First-principles data

When neutral Si on the Ge site in ordered Ge₁.₅Si₁.₅N₄ (#174) (28-atom host supercell, chemical potentials taken from the elemental phases) is calculated with DFT-PBEsol, the E_form is -2.43 eV.
We ran DFT-PBEsol on a neutral C interstitial in WTi3C4 (R-3m) (32-atom cell, from the pure elements) (remark: doubtful: it includes the strain energy of another functional's geometry) and found that its E_form is 4.32 eV.
When a neutral Si vacancy in ordered Sn₀.₅Si₀.₅O₂ (#65) (24-atom host supercell, chemical potentials taken from the elemental phases) is calculated with MACE-MPA-0 (machine-learned potential), the E_form is 12.88 eV.
We ran DFT (LDA) on a neutral As vacancy in Ga₃PAsSb (#156) (24-atom host supercell, chemical potentials taken from the elemental phases) (remark: doubtful: it includes the strain energy of another functional's geometry) and found that its E_form is 3.16 eV.
When a neutral Nb vacancy (next to 3 C and 3 N) in Nb₂WCN₂ (#156) (24-atom host supercell, chemical potentials taken from the elemental phases) is calculated with DFT-PBEsol, the E_form is 4.51 eV.
When a neutral Se vacancy (site 2 of 2) in Hg6SSe2Te3 (P3m1) (36-atom cell, from the pure elements) is calculated with rVV10 (remark: doubtful: it includes the strain energy of another functional's geometry), the E_form is 0.76 eV.
When neutral Cu on the W site in WMoCuAl₅ (#123) (32-atom host supercell, chemical potentials taken from the elemental phases) is calculated with DFT-PBEsol, the E_form is 0.59 eV.
We ran DFT-PBE on a neutral Fe vacancy in FePt₂Hg (#123) (32-atom host supercell, chemical potentials taken from the elemental phases) and found that its E_form is 1.58 eV.
We ran DFT-PBEsol on a neutral Si interstitial in 4H-SiC (#186) (32-atom cell, C-rich growth conditions) (remark: doubtful: it includes the strain energy of another functional's geometry) and found that its E_form is 9.57 eV.
We ran SevenNet-l3i5 (machine-learned potential) on a neutral O vacancy in MgGeO₃ ilmenite (40-atom host supercell, chemical potentials taken from the elemental phases) and found that its E_form is 4.97 eV.
When a neutral Si vacancy in Si₂N₂O (#36) (30-atom host supercell, chemical potentials taken from the elemental phases) is calculated with r2SCAN+D3(BJ) (remark: doubtful: it includes the strain energy of another functional's geometry), the E_form is 13.31 eV.
When a neutral O vacancy (next to 2 Sc and 1 Zr) in Sc4HfZrO10 (Pm) (32-atom cell, from the pure elements) is calculated with DFT-PBE (remark: doubtful: it includes the strain energy of another functional's geometry), the E_form is 6.58 eV.
When a neutral S vacancy (site 4 of 4) in ordered Mo₀.₇₅W₀.₂₅S₂ (#44) (24-atom host supercell, chemical potentials taken from the elemental phases) is calculated with DFT (LDA) (remark: doubtful: it includes the strain energy of another functional's geometry), the E_form is 3.61 eV.
We ran DFT-PBEsol on a neutral Ga vacancy in ordered Al₀.₅Ga₀.₅N (#8) ((112̄0) biaxial strain ε = -1%, 32-atom cell, relative to the pure elements) and found that its E_form is 7.68 eV.
When neutral S on the Se site in WMoS₃Se (#156) (24-atom host supercell, chemical potentials taken from the elemental phases) is calculated with r2SCAN+D3(BJ), the E_form is -0.53 eV.
When a neutral Se interstitial in Na₃AlGeSe (#9) (24-atom host supercell, chemical potentials taken from the elemental phases) is calculated with DFT (LDA) (remark: doubtful: it includes the strain energy of another functional's geometry), the E_form is -1.43 eV.
When a neutral Co-on-Ni antisite in Ru2CoNiAl4 (R-3m) (32-atom cell, from the pure elements) is calculated with rSCAN (remark: doubtful: it includes the strain energy of another functional's geometry), the E_form is 0.42 eV.
We ran DFT-PBEsol on a neutral La vacancy in fluorite-type LaH2 (Fm-3m) (48-atom cell, H-rich) and found that its E_form is 1.67 eV.
When a neutral Be vacancy (12-fold site) in Be₁₂Ta (#12) (26-atom cell, Be-rich growth conditions) is calculated with DFT-PBEsol, the E_form is 1.65 eV.
We ran DFT-PBEsol on a neutral Sr vacancy in Sr₂NCl (#166) ((0001) biaxial strain ε = +1%, 28-atom cell, relative to the pure elements) and found that its E_form is 4.43 eV.
When a neutral B vacancy (3-fold site) in B2NP (P3m1) (36-atom cell, from the pure elements) is calculated with DFT-PBEsol, the E_form is 0.19 eV.
We ran DFT (LDA) on a neutral Se interstitial in NaBiSe2 (R3m) (32-atom cell, from the pure elements) (remark: doubtful: it includes the strain energy of another functional's geometry) and found that its E_form is 1.55 eV.
When a neutral W vacancy in a sheet of WSSe (36-atom cell, from the pure elements) is calculated with rev-vdW-DF2 (remark: doubtful: it includes the strain energy of another functional's geometry), the E_form is 5.74 eV.
When neutral Se on the Mo site (site 4 of 4) in ordered MoS₀.₂₅Se₁.₇₅ (#156) (36-atom host supercell, chemical potentials taken from the elemental phases) is calculated with rev-vdW-DF2, the E_form is 5.06 eV.
When a neutral Nb vacancy in NbWSe4 (P-6m2) (54-atom cell, from the pure elements) is calculated with MACE-MPA-0 (machine-learned potential) (remark: doubtful: it includes the strain energy of another functional's geometry), the E_form is 4.19 eV.
When a neutral O vacancy (site 1 of 2) in ScAl3O6 (R3) (40-atom cell, from the pure elements) is calculated with r2SCAN+rVV10, the E_form is 7.44 eV.
When a neutral Ti vacancy in B1 TiC (32-atom cell, Ti-rich growth conditions) is calculated with DFT (LDA) (remark: doubtful: it includes the strain energy of another functional's geometry), the E_form is 9.30 eV.
When a neutral P vacancy in Co2P (I4/mmm) (under +1.5% of biaxial strain in the (001) plane, 24-atom cell, Co-rich) is calculated with PET-OMat-S (machine-learned potential), the E_form is 3.88 eV.
We ran PET-OMAD-S (machine-learned potential) on a neutral Al interstitial in ordered Al₀.₂₅Ga₀.₇₅Sb (#215) (32-atom host supercell, chemical potentials taken from the elemental phases) and found that its E_form is 1.47 eV.
We ran PET-OMat-S (machine-learned potential) on a neutral interstitial H atom in Ta (#229) (32-atom host supercell, chemical potentials taken from the elemental phases) and found that its E_form is -0.29 eV.
When a neutral Ga interstitial in MAX-phase Nb₂GaC (32-atom host supercell, chemical potentials taken from the elemental phases) is calculated with DFT-PBE (remark: doubtful: it includes the strain energy of another functional's geometry), the E_form is 1.98 eV.
We ran DFT-PBEsol on a neutral interstitial F atom in GeSi₄C (#156) (24-atom host supercell, chemical potentials taken from the elemental phases) and found that its E_form is -2.56 eV.